Simulation summary

With r2SCAN+rVV10, we obtain for a 3-atom Rh cluster adsorbed on Si(111) whose top Si atoms each carry one CH3 (lowest flat-lying form) (remark: may include a change of the surface itself; an atom lies within the surface; the lowest form lies wholly beneath the top layer; the flat form may be barely stable, or a saddle; the flat form isn't level) a shortest Rh-Rh internuclear distance in the cluster of 2.75 Å, a shortest adsorbate–Si(surface) distance of 2.32 Å, a sum of the Hirshfeld spin moments of the cluster atoms of 0.0 Bohr magnetons and a cluster/support interaction energy with the isolated cluster kept at its adsorbed geometry (positive for attraction) of 12.49 eV.
With r2SCAN+rVV10, we obtain for a supported Rh_4 cluster on bare m-WO3(001) (lowest flat-lying form) a shortest Rh-Rh internuclear distance in the cluster of 2.25 Å, a shortest adsorbate–O(surface) distance of 2.03 Å, a total Bader charge of the cluster of 1.39 e, a sum of the Hirshfeld spin moments of the cluster atoms of 3.7 Bohr magnetons and a cluster/support interaction energy with the isolated cluster kept at its adsorbed geometry (positive for attraction) of 5.74 eV.